| formula | space group | system | functional | remark | E$_{surf}$ [J m-2] |
|---|---|---|---|---|---|
| orthorhombic Ir$_{5}$Mn | Cmmm, orthorhombic | (010) face, 22.7 Å thick layer | r²SCAN | doubtful: it includes the strain energy of another functional's geometry | 2.99 |
| tetragonal Sn$_{2}$Ca$_{4}$N | I4$_{1}$/amd, tetragonal | (001) face, 14.3 Å thick layer | PET-OMAD-S (machine-learned potential) | - | 0.63 |
| trigonal SnSc$_{2}$MgO$_{6}$ | P-3m1, trigonal | (10-10) face, 5.8 Å thick layer | r²SCAN | - | 0.91 |
| trigonal NiCo$_{2}$TaSi$_{5}$ | P3m1, trigonal | (11-20) face, 3.8 Å thick layer | PET-OMat-S (machine-learned potential) | - | 1.75 |
| Nb5Al | Cmmm | (010) surface, 20.4 Å film | LDA | doubtful: it includes the strain energy of another functional's geometry | 2.88 |
| Be4B | P4/nmm | (100) surface, 6.7 Å film | r²SCAN | - | 2.10 |
| tetragonal Sc$_{5}$SiS$_{4}$ | I4/m, tetragonal | (110) face, 17.5 Å thick layer | GGA-PBEsol | - | 0.96 |
| GaO | Immm | (010) surface, 4.0 Å film | HISS | doubtful: it includes the strain energy of another functional's geometry | 0.44 |